DyOF (F-43m) by r2SCAN meta-GGA → bulk modulus 164 GPa